InSe (I4/mcm, no. 140) was studied in r2SCAN+rVV10, where its average Bader charge of In equals 0.87 e and its average Bader charge of Se equals -0.87 e.

Au4Br3Cl (Cmm2, no. 35) was studied in r2SCAN+rVV10, where its average Bader charge of Au equals 0.24 e, its average Bader charge of Br equals -0.20 e and its average Bader charge of Cl equals -0.35 e.

Cs2RbIF6 (P-1) was studied in r2SCAN, where its average Bader charge of Cs equals 0.90 e, its average Bader charge of Rb equals 0.91 e, its average Bader charge of I equals 1.88 e and its average Bader charge of F equals -0.77 e.

Sc4PTe3 (Cmmm, no. 65) was studied in r2SCAN, where its average Bader charge of Sc equals 1.57 e, its average Bader charge of P equals -2.14 e and its average Bader charge of Te equals -1.38 e.

Zr6Ru5Pt (Immm, no. 71) was studied in r2SCAN, where its average Bader charge of Zr equals 1.57 e, its average Bader charge of Ru equals -1.51 e and its average Bader charge of Pt equals -1.84 e.

TiAsTe (Immm, no. 71) was studied in r2SCAN, where its average Bader charge of Ti equals 1.43 e, its average Bader charge of As equals -0.78 e and its average Bader charge of Te equals -0.65 e.

YZn9Al2 (I4_1/amd, no. 141) was studied in r2SCAN, where its average Bader charge of Y equals 1.67 e, its average Bader charge of Zn equals -0.40 e and its average Bader charge of Al equals 0.95 e.

Within r2SCAN, Zr2MoRu5B2 (P4/mbm, no. 127) is found to have an average Bader charge of Zr of 1.71 e, an average Bader charge of Mo of 0.67 e, an average Bader charge of Ru of -0.67 e and an average Bader charge of B of -0.38 e.